Simulation summary

r2SCAN run on polar o-ZrO2 with 6.25% of the cations replaced by Ce, (111) film at +2% biaxial strain, one quasi-random Zr30Ce2O64 cell, single domain, axis 1 the long one and 3 along the polarization as counted from fluorite (remark: not checked against measurements) finished: piezoelectric constant e33 = -1.61 C m⁻², piezoelectric constant e31 = -3.01 C m⁻², piezoelectric constant e32 = -2.25 C m⁻², piezoelectric constant e15 = -0.44 C m⁻², piezoelectric constant e24 = 0.76 C m⁻²
LAK ΔSCF on r2SCAN geometries run on a-InGaZnO4 (low density, 4.75 g/cc), Ga atom (neighbours O at 1.82, 1.84, 1.87 and 1.88 Å; nearest metal Zn at 2.81 Å), defect-free, quenched sample 4 (remark: not checked against measurements; a learned potential made the glass) finished: Ga 2p binding energy relative to the average for gallium in the defect-free film = -0.08 eV
HISS run on monoclinic HfO2 in P21/c, C_O defect, on the O site with 4 Hf neighbours at a mean 2.20 Å, net spin 1 μB at charge -1 and 0 μB at charge -2 (remark: one charge is never the lowest (negative U); this method missed its lab check) finished: double acceptor level (−/2−) above Ev = 3.68 eV, double acceptor level (−/2−) below Ec = 2.90 eV
r2SCAN run on a-InZnO (In:Zn = 1:1), O atom (bonded to 1 In and 3 Zn; 3.51 Å from the defect) at interstitial H (charge -1; as a hydroxyl; nearest metals In at 2.3 Å, In at 2.7 Å, Zn at 2.8 Å, In at 2.8 Å and Zn at 3.0 Å) (remark: not checked against measurements; a learned potential made the glass; it may ionize in a larger cell; metals trap two of the electrons, and in HSE06 such forms are almost never as stable as charge +1; includes a lasting rearrangement of the glass; without the cell's charged background, about 0.2 eV higher per unit of positive charge; with the core hole its sign may differ) finished: O 1s XPS binding energy shift (initial-state approximation) referenced to the mean of all O sites in the defect-free film = 0.11 eV, initial-state O 1s core-level shift (CLS) from the same atom's binding energy in the pristine structure = 0.04 eV
LDA run on layered hexagonal (held flat) Zn0.67Mg0.33O with Sn on 2.08% of the cation sites and compensating vacancies on 2.08% of the cation sites, stress-free, one quasi-random Zn30Mg16SnO48 cell (remark: not checked against measurements) finished: a lattice parameter = 3.405 Å, unit-cell dimension along the c axis = 4.332 Å
B3LYP-D4/C-PCM run on aqueous cleavage of the Si-Si bond of SiH2-SiH2 in the ring SiH2(SiH2)5 (a cluster model of amorphous silicon) by water, 3 further explicit waters, in pure water, associative path (remark: this method missed its lab check) finished: ΔG(lower → upper point) at T = 25 °C using the barrier-determining pair from ωB97M-V = 148.2 kJ mol⁻¹
HISS run on C dangling bond (backed by three C, a C on a Si site of the top layer) with added Cl near the interface of SiO2 on the polar faces of 4H-SiC (model 4), 1.1 Å into the 4H-SiC from interface 1, the Si face, (0001), of 4H-SiC against SiO2 (remark: one site in one model; shallow levels aren't counted; a lower structure may be missing) finished: energetically favored charge state across the whole 4H-SiC bandgap = 0.00 e
r2SCAN on r2SCAN+rVV10 geometries run on Si substituting for Al at the 180° domain wall on (10-10) in wurtzite AlN, the zigzag inversion boundary IDB*, at -2% biaxial strain across the polar axis, charge +1, one defect per 92 Å² of wall, wall moving held flat (remark: not checked against measurements; uncorrected for its images' field, which can attract the wall) finished: domain-wall step barrier through the defect, easier direction = 4.261 eV, migration barrier for the domain-wall step through the defect, harder direction = 4.383 eV, overall activation energy for the domain wall to cross the defect, easier direction = 4.272 eV, overall activation energy for the domain wall to cross the defect, harder direction = 4.383 eV
rev-vdW-DF2 run on an adlayer of CN on Al-terminated RuAl(100), 1.07 nm² cell (remark: not checked against measurements; the surface itself rearranges; at best metastable in rev-vdW-DF2; may be far too high, as forms that rebuild the surface were set aside) finished: adlayer formation energy per adsorbate at 11.2 nm⁻², from CH4(g), NH3(g) and H2(g) = 2.66 eV
r2SCAN+rVV10 run on epitaxial Ta strained to the in-plane lattice of Ir(100), 1 monolayer finished: WF = 5.06 eV, d_min(first layer–Ir_sub) = 2.77 Å, mean Bader charge per first-layer atom = 0.58 e, magnitude of the topmost atomic layer's Hirshfeld magnetic moment per atom (spin only) = 0.00 μB, d-band center of the top layer relative to the Fermi level = 0.78 eV
CCSD(T)//ωB97X-D3(BJ) run on gas-phase dissociative electron attachment e⁻ + Ti(NH2)(NMe2) → Ti(NMe2)⁻ + NH2 (remark: not checked against measurements; a structure keeps a stray imaginary mode) finished: thermochemical threshold at 0 K = 3.38 eV
optB88-vdW//r2SCAN+rVV10 run on bare Pt(111), reaction Mo(cht)(CO)3 → Mo(cht)(CO)2* + CO* (Mo(cht)(CO)3 = tricarbonyl(cycloheptatriene)molybdenum), 1.07 nm² cell (remark: not checked against measurements; its electronic state is in doubt) finished: annealed-surface reaction energy, separated reactants to adsorbed products = -3.41 eV